DFT results

Q: What does v2-sregTM give for BiSnAu [P3m1]?
A: The density of states within about 0.2 eV of the Fermi level is 0.461 states/eV per atom and the mean Fermi velocity is 10.77 10⁵ m/s.

Q: What does GGA-PBEsol give for Mn2FeZn [P4/mmm]?
A: The volume is 11.6 Å³ per atom.

Q: What does HSE give for Mg2Cd3STe4 [R3m]?
A: The theoretical smallest direct gap is 1.331 eV.

Task: estimate the PET-MAD-S 1.6 (machine-learned potential) result for Ag2PbTiS2Se2 [C2].
Answer: volume 24.6 Å³ per atom

Task: estimate the r2SCAN+rVV10 result for PtSnHfSe5S [P1].
Answer: formation energy -0.78 eV per atom

Task: estimate the r2SCAN+D3(BJ)-ATM result for tetradymite-type Bi2Te2Se [R-3m] (+1.5% uniaxial strain along [1-100]).
Answer: volume 33.4 Å³ per atom

Task: estimate the HSE result for copper(II) molybdate-III [P-1] (biaxial ε_∥ = -4.5%, (010) plane) (remark: not the ground state).
Answer: theoretical band gap 2.77 eV

Q: What does rVV10 give for Y3MgO [Pmmm] (remark: doubtful: it includes the strain energy of another functional's geometry)?
A: The formation energy is -1.22 eV per atom.

Task: estimate the r²SCAN result for AuFe4Zr [F-43m] (biaxial ε_∥ = -0.5%, (001) plane).
Answer: net magnetic moment 1.53 μB per atom

Q: What does GGA-PBEsol give for lead hafnate [C2/m] (remark: without LO-TO splitting)?
A: The highest zone-center phonon frequency is 629 cm⁻¹.

Q: What does GGA-PBEsol give for PdNb3 [Pm-3n] (remark: doubtful)?
A: The electron-phonon coupling constant λ is 2.179 and the electrons' mean free path at 300 K is 0.824 nm.

Task: estimate the GGA-PBEsol result for Sn7Ge4Si [P3m1] (biaxial ε_∥ = +0.8%, (0001) plane).
Answer: volume 29.8 Å³ per atom